Simulation summary

wurtzite GaN (P63mc), Na on Ga's site, net spin 2 μB at charge 0 and 1 μB at charge -1 / HSE06 (remark: such values missed their lab check) / E(q = 0, Req of q = -1) − E(q = 0, Req of q = 0): 0.47 eV / HR factor, q = 0, starting at the q = -1 geometry: 11 / ħΩ (charge 0, 0/-1 configuration coordinate): 33 meV / E(q = -1, Req of q = 0) − E(q = -1, Req of q = -1): 0.55 eV / HR factor, q = -1, starting at the q = 0 geometry: 12 / ħΩ (charge -1, 0/-1 configuration coordinate): 38 meV